Calculated properties

1. bare monoclinic HfO2(-111), surface Hf atom (bonded to 5 O, and to Cl of the adsorbate; 0.9 Å below the adsorbate-free surface's top heavy atom; one of 2 alike) beside the adsorbed product of the step HfCl3* → HfCl2* + Cl* (earlier: HfCl4 dissociates at its bond to Cl), coverage 0.76 per nm²: PBEsol ΔSCF on r²SCAN+rVV10 geometries (remark: its lab check passed, but had no case like this; the product may have lower forms; less sure for a transition metal in a compound) ΔBE(Hf 4f7/2) vs. the substrate peak 0.11 eV